First-principles data

r2SCAN+rVV10 gives a two-dimensional crystal of rhombohedral C (carbon) (#166) (layer number N = 1) a cleavage energy E_cl of 0.32 J/m2.
PBE+D3(BJ) predicts that a two-dimensional crystal of tetragonal Bi2OS2 (#129) (layer number N = 1) has a cleavage energy E_cl of 0.71 J/m2.
rev-vdW-DF2 predicts that a sheet of TaWS4 (Pm) (1 layer) has a cleavage energy E_cl of 0.43 J/m2.
r2SCAN+D3(BJ) predicts that a two-dimensional crystal of trigonal MoSSe (#164) (N = 5 layers) has a cleavage energy E_cl of 0.46 J/m2.